4H-SiC (P63mc) with V on 2.78% of the C sites (1.3×10²¹ cm⁻³), periodic array of neutral dopants, site beside 4 Si (hexagonal), at the undoped r2SCAN lattice, third-lowest competing form, site symmetry 3m
functional: r2SCAN meta-GGA
remark: not checked against measurements
energy relative to the preferred form with site symmetry m: 1.55 eV
mean nearest-neighbour distance of vanadium: 2.286 angstrom
min. NN distance of V: 2.180 angstrom
maximum V–ligand bond length: 2.321 angstrom
distance of V from the ideal lattice position: 0.75 angstrom
magnetic moment per dopant atom: 1 Bohr magnetons

oxidation of the Si–Si bond in the silicon cluster model SiH(SiH₃)₂-SiH₃ by HO₂⁻ in aqueous solution, additional explicit waters: none, etchant: 1 mol/L, oxidation mechanism: stepwise
functional: r2SCAN-D4/SMD//B3LYP-D4
remark: this method missed its lab check; no saddle was found, so a constrained structure stands in for it; in ωB97M-V/SMD it lies below a neighboring minimum, so is no barrier from that side; with so few waters the separated reactants lie too high, so the etchant seems too reactive
free energy of the Si–O bond-forming transition state TS1 relative to the isolated reactants at 25 °C: 15.5 kJ/mol

P63mc AlN containing 1.3×10²¹ cm⁻³ of Y_Al substitutional defects (2.78% of Al sites), periodically doped with neutral impurities, r2SCAN cell parameters from before doping, excluding SOC
functional: r2SCAN meta-GGA
remark: not checked against measurements
theoretical mean energy of the in-gap dopant band (VBM = 0): 0.10 eV
theoretical E_min − E_VBM for the impurity band in the gap: -0.01 eV
theoretical highest energy of the in-gap dopant band relative to the VB edge: 0.14 eV
in-gap impurity band filling: 100 %
in-gap IB weight on Y: 21 %
contribution of the atoms neighboring Y to the in-gap impurity band: 44 %

the first transition state in the aqueous oxidation of the Si-Si bond of SiHF-Si on an edge of a ten-atom cage cut from silicon and capped with H, as on a (100) face (a cluster model of silicon) by H2O2 with HF, 3 further explicit waters, etchant at 1 mol/L, its parts already together, multistep oxidation; at this point: Si-O forms and H transfer
functional: ωB97M-V/SMD//B3LYP-D4
Wiberg bond order between the central Si and the leaving Si: 0.93
IAO charge on the central Si atom: 0.78 e
leaving Si atom charge (IAO): -0.01 e
bond order (Wiberg) of the nascent Si–O bond: 0.29

mono-H-terminated Si(100)-(2×1) (one H bonded to each dimer atom), etch step (*Si)2SiBr2 + Br(g) → (*Si)SiBr3 + *Si• (Br• breaking the Si-Si back bond; once the site has reacted with 1 HBr), cell area 1.18 nm²
functional: HSE06-D3(BJ)//r2SCAN+rVV10 with a ωB97M-V cluster correction
remark: not checked against measurements; the path was followed in a higher electronic state; without the halogen atom's spin-orbit coupling
product energy with respect to the separated reactants: -1.17 eV

reaction 1/2 [ScBr3]2(g) + 4 SiCl4(g) + 7/2 H2(g) → ScSi(s) + 3 SiBrCl3(g) + 7 HCl(g)
functional: r2SCAN+rVV10//rev-vdW-DF2
remark: this method missed its lab check, putting depositions too far uphill
reaction energy from total electronic energies: 7.19 eV
reaction free energy ΔG(T = 200 °C, pi = 1 bar for each gas): 5.57 eV
reaction free energy ΔG(T = 300 °C, pi = 1 bar for each gas): 5.24 eV
reaction free energy ΔG(T = 400 °C, pi = 1 bar for each gas): 4.91 eV

indium gallium oxide (amorphous, 1 In per 1 Ga), Ga atom (bonded to 5 O; 3.31 Å from the defect) at interstitial H (charge -1; as H on metal; nearest metals Ga at 1.6 Å, In at 2.0 Å, Ga at 2.7 Å, In at 2.7 Å and Ga at 3.3 Å)
functional: r2SCAN meta-GGA
remark: not checked against measurements; a learned potential made the glass; usually not the lowest form at this charge; without the cell's charged background, about 0.2 eV higher per unit of positive charge; with the core hole its sign may differ
initial-state Ga 1s core-level binding energy shift relative to the Ga average in the defect-free film: -0.23 eV
initial-state gallium 1s core-electron binding energy minus that of the same atom without the defect: 0.00 eV

CaF₂(111), reaction Ca* + 2 F* + 2 SiH4(g) → Ca vacancy + CaH2(g) + 2 SiH3F(g) at a top Ca atom (originally bonded to 7 F), cell area 1.52 nm²
functional: r2SCAN+rVV10
remark: this method missed its lab check on which materials etch
ΔE_rxn per atom removed (overall reaction): 8.92 eV

amorphous In-Ga-Zn oxide (In:Ga:Zn = 2:1:3), random O atom, defect-free
functional: r2SCAN with a full core hole
remark: such values missed their lab check; a learned potential made the glass
photon energy at which the O K-edge absorption cross-section rises to 0.25 Mb (mean of 56 sites, 1 eV broadening, calibrated on the experimental ZnO peak): 532.03 eV
min E_onset of the O K edge (56 sites, σ_abs = 0.25 Mb, broadening 1 eV, aligned to exp. ZnO peak): 531.12 eV
highest O K-edge XAS onset energy among 56 sites (at a cross section of 0.25 Mb, broadened by 1 eV, aligned to the experimental ZnO peak): 532.78 eV
standard deviation (1σ) of the O K-edge absorption onset over 56 sites: 0.44 eV
mean O K-edge onset energy of the 3 sites coordinated by 1 Ga and 2 Zn (at a cross section of 0.25 Mb, 1 eV broadening, aligned to the experimental ZnO peak): 532.18 eV
mean O K-edge onset energy of the 3 sites coordinated by 1 Ga and 3 Zn (at a cross section of 0.25 Mb, 1 eV broadening, aligned to the experimental ZnO peak): 532.46 eV

(010) β-Ga₂O₃ hydroxylated to 5.8 bridging and 5.8 terminal OH/nm², Ga atom (in CH3Ga; bonded to C, and to 4 O of the surface) of the adsorbed product of the step O-H* + O-GaMe2* → (O)2GaMe* + CH4 (earlier: GaMe3 binds at O-H and loses Me as CH4), θ = 0.73 nm⁻²
functional: PBEsol ΔSCF on r2SCAN+rVV10 geometries
remark: its lab check passed, but had no case like this; its calibration, in a metal, may not carry over; the product may have lower forms
Ga 2p3/2 binding energy (referenced to the vacuum level of the adsorbate-free surface, calibrated to one measured line): 1121.94 eV

a single W adatom on Rh(111) under 3% of biaxial compression
functional: DFT (PBEsol)
closest Rh separation at the energetically most favourable adsorption site: 2.28 angstrom
vertical distance above the outermost atom of the clean surface, at the minimum-energy site: 1.78 angstrom
q_Bader at the most stable adsorption site: 0.73 e
adatom spin moment magnitude (Hirshfeld) at the preferred adsorption site: 0.00 Bohr magnetons
energy in the hcp hollow less that in the fcc hollow: -0.102 eV

Hf₀.₅Zr₀.₅O₂:(Ga,P) in the polar Pca2₁ phase, on 3.12% and 3.12% of cation sites respectively, fully relaxed, one Hf₁₅Zr₁₅GaPO₆₄ special quasirandom structure (SQS), single-domain, x_1 along the long axis and x_3 along P, with P referenced to fluorite
functional: r2SCAN+rVV10
remark: not checked against measurements
piezoelectric coefficient d33: -1.8 pm/V
piezoelectric coefficient d31: -4.7 pm/V
piezoelectric coefficient d32: -2.9 pm/V
piezoelectric coefficient d15: -3.4 pm/V
piezoelectric coefficient d24: 8.8 pm/V
effective thin-film piezoelectric constant d33,f, clamped in plane, along c: -4.18 pm/V